Computed values

LaRu3Si2 (lanthanum ruthenium silicide) (P6/mmm), at 4 GPa
functional: DFT (PBE)
remark: without LO-TO splitting
highest zone-center phonon frequency: 426 cm-1

CrMoN2 (P-3m1)
functional: DFT (PBEsol)
remark: without LO-TO splitting
highest zone-center phonon frequency: 649 cm-1

In2AlN3 (indium aluminum nitride) (Imm2), -1.2% uniaxial strain along [001]
functional: DFT (PBEsol)
remark: without LO-TO splitting
highest zone-center phonon frequency: 673 cm-1

Pd-Ag-Li compound Pd2AgLi (Fm-3m), on the lattice of Pd2AgCu
functional: DFT (PBEsol)
remark: without LO-TO splitting
highest zone-center phonon frequency: 347 cm-1